Ta<sub>2</sub>Ni<sub>3</sub>Ga in P6<sub>3</sub>/mmc was studied in r2SCAN, where its absorption of a small sphere in water (400 to 700 nm) equals 13 μm²/μm³ and its absorption of a small sphere in water (700 to 1350 nm) equals 4.2 μm²/μm³. Ni<sub>2</sub>Zr<sub>3</sub>B<sub>2</sub>N<sub>3</sub> in I4/mmm was studied in r2SCAN, where its quadrupole coupling size (B) equals 0.644 MHz and its highest NQR line (B) equals 0.322 MHz. Within r2SCAN, ilmenite-type potassium metaantimonate is found to have a bulk modulus of 77 GPa. K<sub>2</sub>Cu<sub>3</sub>Ge<sub>5</sub>O<sub>14</sub> in P-1 was studied in r2SCAN, where its elastic constant (C11) equals 96.8 GPa, its elastic constant (C12) equals 30.0 GPa, its elastic constant (C13) equals 42.4 GPa, its elastic constant (C22) equals 131 GPa, its elastic constant (C23) equals 37.9 GPa and its elastic constant (C33) equals 142 GPa. ScZr2SnC in P4/mmm was studied in r2SCAN, where its field gradient Vzz (Sc) equals -9.84 ×10²¹ V/m², its field gradient's asymmetry (Sc) equals 0.00, its quadrupole coupling size (Sc) equals 52.3 MHz, its highest NQR line (Sc) equals 11.2 MHz, its field gradient Vzz (Zr) equals -25.5 ×10²¹ V/m² and its field gradient's asymmetry (Zr) equals 0.21. Y<sub>4</sub>Pd<sub>12</sub>Cu in Im-3m was studied in r2SCAN, where its permittivity at 633 nm (ε1) equals 10 and its permittivity at 633 nm (ε2) equals 24. Bi<sub>2</sub>CuPaS<sub>6</sub> in R3 was studied in r2SCAN+rVV10 shifted to the HSE06 gap, where its refractive index at long wavelengths equals 3.01, its electronic permittivity equals 9.03, its refractive index at 589 nm equals 3.51, its birefringence at long wavelengths equals 0.187, its birefringence at 589 nm equals 0.279 and its onset of direct absorption at 1 per μm equals 2.35 eV. Ba3Au8Zn3 in C2/m was studied in r2SCAN, where its states at the Fermi level equals 0.33 per eV per atom. Within r2SCAN, hcp metallic lead is found to have a states at the Fermi level per eV per atom of its element (Pb 6s) of 0.057 and a states at the Fermi level per eV per atom of its element (Pb 6p) of 0.45. Within r2SCAN+U+rVV10, YCrF<sub>6</sub> in C2/m is found to have a mean Bader basin volume (Y) of 12.6 Å³, a mean Bader basin volume (Cr) of 7.5 Å³ and a mean Bader basin volume (F) of 13.6 Å³. Hf4Co2Zn5 in P2/m was studied in r2SCAN, where its mean Bader basin volume (Hf) equals 15.1 Å³, its mean Bader basin volume (Co) equals 15.7 Å³ and its mean Bader basin volume (Zn) equals 18.1 Å³. Within HSE06, FeTaO<sub>4</sub> (iron(III) tantalate) in Pbcn is found to have a calculated band gap of 3.5 eV. Within r2SCAN, HfTaCu<sub>2</sub>Ge<sub>4</sub> in P4mm is found to have a shear modulus of 88.0 GPa, a Young's modulus of 220 GPa, a Poisson ratio of 0.25, a density of 10.4 g/cm³, a hydrostatic bulk modulus of 145 GPa and a universal anisotropy index of 0.31. Within r2SCAN, CuZnO(AsO4) in Pnnm is found to have a mean Bader basin volume (Cu) of 9.1 Å³, a mean Bader basin volume (Zn) of 9.8 Å³, a mean Bader basin volume (As) of 7.7 Å³ and a mean Bader basin volume (O) of 14.7 Å³. Within r2SCAN+rVV10, BaGd<sub>2</sub>Te<sub>4</sub> in Pnma is found to have a field gradient Vzz (Ba) of -0.77 ×10²¹ V/m², a field gradient's asymmetry (Ba) of 0.93, a quadrupole coupling size (Ba) of 4.42 MHz and a highest NQR line (Ba) of 2.51 MHz. KGaGeSe<sub>3</sub> in Cmcm was studied in HSE06, where its calculated band gap equals 1.0 eV. Na3TlCl4 in Pmmm was studied in r2SCAN+rVV10, where its nearest neighbours (Na–Cl) equals 2.71 Å and its nearest neighbours (Tl–Cl) equals 2.96 Å. Within r2SCAN, Nb<sub>12</sub>RuAl<sub>3</sub> in Pmmm is found to have a colour CIELAB (L*) of 84, a colour CIELAB (a*) of 0.00, a colour CIELAB (b*) of 4 and a colour CIELAB (C*) of 4. SrMn(CO<sub>3</sub>)<sub>2</sub> in R-3 was studied in HSE06, where its sizes of the largest moments within atomic spheres (Mn) equals 4.30 μB. Within r2SCAN+rVV10, Ba<sub>3</sub>SrPd<sub>2</sub> in C2/m is found to have a nearest neighbours (Sr–Pd) of 3.07 Å and a nearest neighbours (Ba–Pd) of 3.09 Å. Within r2SCAN+rVV10, Rb<sub>2</sub>NpS<sub>4</sub> in I4/mmm is found to have a volume of 31 Å³ per atom. Within r2SCAN, LaRhAu in Pmma is found to have a nearest neighbours (Rh–Rh) of 2.47 Å, a nearest neighbours (Rh–Au) of 2.65 Å and a nearest neighbours (La–Rh) of 3.10 Å. Within r2SCAN, Ti<sub>4</sub>Ru<sub>3</sub>Cu in Pmmm is found to have a unscreened plasma energy of free electrons of 3.98 eV, a least unscreened plasma energy over polarisations of 3.33 eV, a lowest plasmon of 12.65 eV, a sunlight absorbed by an opaque piece of 44 %, a daylight through a 10 nm film of 16 % and a width of hyperbolic range of 0.00 eV. Within r2SCAN, Ca<sub>6</sub>Al<sub>2</sub>Sb in Immm is found to have an interband ε2 (0.5 eV) of 52, an interband ε2 (0.75 eV) of 28, an interband ε2 (1 eV) of 20, an interband ε2 (1.25 eV) of 20, an interband ε2 (1.5 eV) of 17 and an interband ε2 (2 eV) of 12. Within r2SCAN, Hf<sub>3</sub>Mn<sub>2</sub>Fe<sub>7</sub> in R-3m is found to have an energy of formation of -0.1 eV per atom. Zr4AuInC2 in P-6m2 was studied in r2SCAN, where its wavelength (dip in reflectance) equals 480 nm and its reflectance (dip in reflectance) equals 41 %. BaMg5Cu2 in Immm was studied in r2SCAN, where its quadrupole coupling size (Cu) equals 4.65 MHz and its highest NQR line (Cu) equals 2.36 MHz. FeIrSi in Pnma was studied in r2SCAN, where its Curie temperature equals 764 K, its mean field temperature equals 1380 K, its Curie Weiss temperature equals 1380 K and its magnon bandwidth equals 485 meV. NaBiCu<sub>2</sub>O<sub>4</sub> in P4/nmm was studied in r2SCAN+U, where its quadrupole coupling size (Bi) equals 483 MHz, its highest NQR line (Bi) equals 80.6 MHz, its field gradient Vzz (Cu) equals -5.57 ×10²¹ V/m², its field gradient's asymmetry (Cu) equals 0.16, its quadrupole coupling size (Cu) equals 29.6 MHz and its highest NQR line (Cu) equals 14.9 MHz. Within r2SCAN+rVV10, RhAsCl<sub>2</sub> in P3m1 is found to have an electron mass (in the ab plane) of 0.60 m_e and an electron mass (along c) of 0.85 m_e. Rb<sub>4</sub>TlLa<sub>3</sub>S<sub>8</sub> in R-3m was studied in r2SCAN+rVV10, where its electrons per atom (filled shells, Rb 4p) equals 6.0, its band centre from the valence band top (filled shells, Rb 4p) equals -9.81 eV, its electrons per atom (filled shells, Tl 6s) equals 1.2, its band centre from the valence band top (filled shells, Tl 6s) equals -5.02 eV, its electrons per atom (filled shells, Tl 6p) equals 1.4 and its electrons per atom (filled shells, La 5d) equals 1.7. CdTeO<sub>4</sub> (cadmium tellurate) in P2/c was studied in r2SCAN, where its mean Bader charge (Cd) equals 1.43 e, its mean Bader charge (Te) equals 3.38 e and its mean Bader charge (O) equals -1.20 e.